Calculated properties

With r2SCAN+D3(BJ)-ATM, we obtain for SrCuO2 in Cmcm a DOS near E<sub>F</sub> (about ±0.4 eV) of 0.173 states/eV per atom.

Calculations on a Ni substitutional on Mn (4-fold site) in rhombohedral Y<sub>3</sub>Mn<sub>3</sub>S<sub>8</sub> in R-3m, no. 166 (1 in 6) with vdW-DF2 (remark: not the ground state) yield a DOS near E<sub>F</sub> (about ±0.4 eV) of 0.310 states/eV per atom, a spin polarisation in the vicinity of the Fermi level of 11.41 %, a net spin magnetisation per cell of 23.25 μB and a highest spin moment of any atom of 4.363 μB.

Calculations on a neutral N monovacancy (site 2 of 4) in trigonal Ti<sub>5</sub>NbC<sub>2</sub>N<sub>4</sub> in P3m1, no. 156 (48-atom cell) with DFT (r2SCAN) yield a DOS near E<sub>F</sub> (about ±0.4 eV) of 0.341 states/eV per atom.

With DFT (LDA), we obtain for B substituting for Ga (next to 3 N) in GaAlNAs in Cm (1 in 9) a DOS near E<sub>F</sub> (about ±0.4 eV) of 0.059 states/eV per atom.

With r2SCAN+SOC, we obtain for a neutral Sc-on-Au antisite defect in trigonal Sc<sub>2</sub>AuGa<sub>3</sub> in P3m1, no. 156 (36-atom cell) a DOS near E<sub>F</sub> (about ±0.4 eV) of 0.370 states/eV per atom.

Calculations on a neutral S monovacancy in tetragonal Sr<sub>2</sub>Sc<sub>2</sub>Bi<sub>2</sub>S in I4/mmm, no. 139 (35-atom cell) with r2SCAN+SOC yield a DOS near E<sub>F</sub> (about ±0.4 eV) of 0.912 states/eV per atom.

Calculations on a neutral W self-interstitial in trigonal Nb<sub>3</sub>WAl<sub>2</sub>C<sub>2</sub> in P3m1, no. 156 (32-atom cell) with DFT (r2SCAN) yield a DOS near E<sub>F</sub> (about ±0.4 eV) of 0.397 states/eV per atom.

With DFT-PBEsol, we obtain for a neutral Au monovacancy in orthorhombic Au<sub>2</sub>Ag<sub>5</sub>Al in Pbam, no. 55 (32-atom cell) a DOS near E<sub>F</sub> (about ±0.4 eV) of 0.281 states/eV per atom.